ordered Ga$_{0.4}$Al$_{0.6}$P$_{0.6}$Sb$_{0.4}$ (space group Imm2, #44) by r2SCAN → hole effective mass (harmonic mean over directions) 0.339 mₑ
ordered W$_{0.6}$Mo$_{0.4}$SSe (space group Cm, #8) by r²SCAN+D3(BJ) → hole effective mass (harmonic mean over directions) 0.774 mₑ
SrAlNbO$_5$ (space group C2/c, #15) by r2SCAN → hole effective mass (harmonic mean over directions) 2.256 mₑ
ordered Mg$_{0.75}$Zn$_{0.25}$Te (space group Cm, #8) by TASK → hole effective mass (harmonic mean over directions) 0.513 mₑ
AsSe2 (space group C2/m), sheet, 1 layer by rVV10 → hole effective mass (harmonic mean over directions) 0.279 mₑ
Na$_2$CdSiSe$_3$S (space group Cm, #8) by r2SCAN → hole effective mass (harmonic mean over directions) 0.834 mₑ, energy relative to the composition-weighted average of Na$_2$CdSiSe$_4$ and Na$_2$CdSiS$_4$ in their I$\bar{4}$2m forms 0.978 meV per atom
Cs2K2CdP2 (space group R-3m) by LDA → hole effective mass (harmonic mean over directions) 1.176 mₑ
MgCu2SiTe4 (space group Pmn21) by r2SCAN → hole effective mass (harmonic mean over directions) 0.359 mₑ
ordered In$_{0.6}$Al$_{0.4}$P$_{0.8}$As$_{0.2}$ (space group C2, #5) by r2SCAN → hole effective mass (harmonic mean over directions) 0.253 mₑ
ordered Sn$_{0.5}$Si$_{0.5}$O$_2$ (space group I4$_1$md, #109) by PBEsol → hole effective mass (harmonic mean over directions) 1.372 mₑ, G$_H$ 95.51 GPa, E$_{Hill}$ 249.7 GPa, highest Gamma-point phonon wavenumber of the calculated cell 854.9 1/cm, ν (Hill average) 0.307, speed of sound (longitudinal, polycrystalline) 7.685 km/s
MgSn$_2$O$_3$ (space group Pmmn, #59), two-dimensional crystal, 2 layers by r²SCAN+D3(BJ) → hole effective mass (harmonic mean over directions) 0.667 mₑ
NaMnCl3 (space group R-3) by SCAN (remark: doubtful) → hole effective mass (harmonic mean over directions) 4.281 mₑ
BeHg$_2$Te$_3$ (space group Cmc2$_1$, #36) by PBEsol → hole effective mass (harmonic mean over directions) 0.122 mₑ, G$_H$ 19.90 GPa, E$_{Hill}$ 52.34 GPa, ν (Hill average) 0.315, speed of sound (longitudinal, polycrystalline) 3.147 km/s
AgInSTe (space group Cc, #9) by r2SCAN → hole effective mass (harmonic mean over directions) 0.225 mₑ
TlAsS2 (space group P-1), sheet, 2 layers by r²SCAN+rVV10 → hole effective mass (harmonic mean over directions) 0.902 mₑ
Pb$_4$CdTeS$_4$ (space group Immm, #71) by LMBJ → hole effective mass (harmonic mean over directions) 0.238 mₑ
TeSePtS$_6$ (space group Cm, #8) by AK13 → hole effective mass (harmonic mean over directions) 1.202 mₑ
PdTeO$_3$ (space group P2$_1$/m, #11) by mTASK → hole effective mass (harmonic mean over directions) 1.573 mₑ
ordered Ag$_2$HgSi$_{0.5}$Ge$_{0.5}$S$_4$ (space group Pm, #6) by r2SCAN → hole effective mass (harmonic mean over directions) 0.932 mₑ, median energy of optical transitions 5.302 eV, energy relative to the composition-weighted average of Ag$_2$HgSiS$_4$ and Ag$_2$HgGeS$_4$ in their Pmn21 forms 0.451 meV per atom
ordered Cd$_{0.4}$Zn$_{0.6}$Se$_{0.4}$Te$_{0.6}$ (space group Cm, #8) by PBEsol → hole effective mass (harmonic mean over directions) 0.172 mₑ, G$_H$ 20.38 GPa, E$_{Hill}$ 53.95 GPa, ν (Hill average) 0.324, speed of sound (longitudinal, polycrystalline) 3.695 km/s
Mg2Cd3SeTe4 (space group R3m) by PBEsol → hole effective mass (harmonic mean over directions) 0.244 mₑ, G$_H$ 13.25 GPa, E$_{Hill}$ 35.89 GPa, C$_{11}$ 62.46 GPa, C$_{12}$ 31.94 GPa
Rb$_2$PdSSe (space group Imm2, #44) by mBEEF (remark: doubtful) → hole effective mass (harmonic mean over directions) 1.335 mₑ
ordered ReSe0.5Te1.5 (space group P-1) by r²SCAN+rVV10 → hole effective mass (harmonic mean over directions) 0.582 mₑ
ordered MgSn$_{0.25}$Ge$_{0.75}$N$_2$ (space group P1, #1) by PBEsol → hole effective mass (harmonic mean over directions) 0.569 mₑ, energy relative to the composition-weighted average of MgGeN$_2$ and MgSnN$_2$ in their Pna21 forms 9.921 meV per atom
ordered Ba$_{0.25}$Sr$_{0.5}$Ca$_{0.25}$O (space group P4/mmm, #123) by LDA (VWN) → hole effective mass (harmonic mean over directions) 0.830 mₑ
FrZnI$_3$ (space group Cmc2$_1$, #36) by r2SCAN (remark: doubtful) → hole effective mass (harmonic mean over directions) 0.912 mₑ
Mg$_2$MnI$_6$ (space group P$\bar{3}$1m, #162) by HISS (remark: doubtful) → hole effective mass (harmonic mean over directions) 1.171 mₑ
ordered PbSe$_{0.375}$Te$_{0.625}$ (space group P2/m, #10) by WC → hole effective mass (harmonic mean over directions) 0.117 mₑ
MgTl$_2$SiTe$_3$Se (space group Cm, #8) by HSEsol → hole effective mass (harmonic mean over directions) 0.477 mₑ
Mg2ZnCd3SeSTe4 (space group Cm) by r2SCAN → hole effective mass (harmonic mean over directions) 0.331 mₑ, energy relative to the composition-weighted average of Mg$_3$Cd$_3$SeSTe$_4$ and Zn$_3$Cd$_3$SeSTe$_4$ in their Cm forms -1.867 meV per atom
Cs$_2$Rb$_2$K$_4$Pd$_3$PtTe$_8$ (space group P1, #1) by PBEsol → hole effective mass (harmonic mean over directions) 0.534 mₑ, energy relative to the composition-weighted average of CsRbK$_2$Pt$_2$Te$_4$ and CsRbK$_2$Pd$_2$Te$_4$ in their C2 forms 0.761 meV per atom
ordered Mg$_{0.2}$Cd$_{0.4}$Zn$_{0.4}$S (space group Imm2, #44) by r2SCAN → hole effective mass (harmonic mean over directions) 0.543 mₑ